crystal & symmetry & case & method & remark & volume change per Mg atom relative to the pure host [Å3] \\
\hline
ruthenium & P6$_{3}$/mmc, #194 & ordered alloy with Mg on 1 of 16 Ru sites, neutral Ru15Mg cell of symmetry P-6m2 & DFT (r2SCAN) & good to about 1 Å³ & 2.4 \\